First-principles data

Q: What does LDA give for Ta2Mo3 (110) in P4/mmm (6.7 Å film)?
A: The work function Φ is 4.59 eV.